Simulation summary

HSE06 gives Ca3SbAs [Pmmn] a calculated E_g^dir of 1.24 eV and a calculated E_g (with SOC) of 1.19 eV.
HSE06 predicts that the silver zinc gallium sulfide AgZn2GaS4 [I-42m] has a calculated E_g^dir of 2.77 eV.
HSE06+D3 predicts that HgCd4S5 [I-4] has a calculated E_g^dir of 1.82 eV, a calculated E_g (with SOC) of 1.80 eV, a mass per unit volume of 5.48 g/cm3 and a decomposition energy ΔE_d (compound minus competing phases) of 4 meV per atom. In the lab, HgCd4S5 (phase not stated) shows a density of 5.492 g/cm³ (orthorhombic, X-ray density from lattice parameters).
HSE06 gives Tl2SiSe3 [P-1] a calculated E_g^dir of 2.41 eV and a calculated E_g (with SOC) of 2.12 eV. When Tl2SiSe3 (phase not stated) is measured, the band gap is 2.1 eV.